Simulation summary

Crystal; Space group; System; Method; Result
Y2SbTe; No. 123; -; DFT (r2SCAN); "lowest Γ-point phonon frequency excluding acoustic modes (imaginary reported as negative) 58.64 cm⁻¹; phonon-limited in-plane resistivity ρ_ab at 300 K 24.88 μΩ cm; c-axis ρ_e-ph at 300 K 21.87 μΩ cm; electron-phonon coupling constant λ 0.315; conduction-electron mean free path at 300 K 8.669 nm"
Cu2Al; Fm-3m; -; DFT (PBEsol); volume per atom 14.7 Å³ per atom
Na2Mg2SbAs; No. 129; 2/2 SL; DFT-LDA; electron band mass 0.10 m_0
Cd2Si3GeO10; No. 2; -; MACE-MPA-0 (machine-learned potential); compression modulus 145 GPa